amorphous In-Ga-Zn oxide (In:Ga:Zn = 10:1:1), O atom (bonded to 2 In and 1 Ga; 3.16 Å from the defect) at an O vacancy with one H 2.7 Å away (charge -1; as H on metal; the missing O was bonded to 3 In; the metals nearest to the vacant site are Ga at 1.6 Å, In at 2.1 Å, In at 2.1 Å, In at 2.2 Å and In at 3.9 Å) | HSE06 on r2SCAN geometries (remark: such values missed their lab check; a learned potential made the glass; it may ionize in a larger cell; metals trap two of the electrons, and in HSE06 such forms are almost never as stable as charge +1) | oxygen-17 quadrupolar coupling C_Q 6.71 MHz
fluorinated monoclinic ZrO2(-111), with 18.0 F per nm², reaction Zr(acnac)* + 3 F* → Zr vacancy + ZrF3(acnac)(g) (acnac = 4-iminopent-2-en-2-olate) at a top Zr atom (originally bonded to 6 F; already out on the surface, 6.4 Å from its lattice site), in a rebuilt form of the surface, 1.33 nm² cell | r2SCAN+rVV10 (remark: not checked against measurements; includes a rearrangement of the surface; the surface has many rebuilt forms, and lower ones may exist; the surface is metastable, as it has a lower form) | E_des(etch product) 3.34 eV
the aqueous conversion of [Ti(H3SiO4)2(OH)3(H2O)]⁻ (octahedral, singlet, ligand bound by 2 O, protonated at O ×6) to [TiO(H3SiO4)2(OH)]⁻ (tetrahedral, singlet, ligand bound by 2 O, protonated at O ×6), balanced by liquid water; ligand, in any protonation state: silicate | r2SCAN-D4/SMD//B3LYP-D4 with no outer waters (remark: not checked against measurements) | standard-state Gibbs free energy change (25 °C) -14.4 kJ/mol
InP (F-43m) with Tl replacing 3.12% of the In atoms (6.1×10²⁰ cm⁻³), ordered doping with neutral centers, lattice parameters constrained to undoped r2SCAN+rVV10 values, excluding spin-orbit coupling | LAK on r2SCAN geometries (remark: not checked against measurements) | zone-folding-corrected conduction-band group velocity relative to the undoped band's, at the Fermi level that one electron per dopant would give 0.97 | fraction of spectral weight remaining in the unfolded conduction band at the one-electron-per-dopant filling level 96 % | relative Tl weight in conduction-band states at the one-electron-per-dopant filling level 7.0 % | fraction of the conduction band on the replaced host atom prior to doping, at the filling level for one electron per dopant 1.9 %